YScSb in I4/mmm by DFT-PBEsol -> volume 24.8 Å³/atom
Nb3Cu in P4/nmm by DFT-PBEsol -> volume 16.2 Å³/atom
ordered Mg0.5Zn0.5O in P3m1, +1.5% [11-20] uniaxial strain by PET-OMAD-S (machine-learned potential) -> volume 11.9 Å³/atom
Al5HfN6 in C2/m by DFT-PBEsol -> volume 8.9 Å³/atom